Computed values

[r²SCAN] TiMoN2 (C2/m): atomic volume = 10 Å3/atom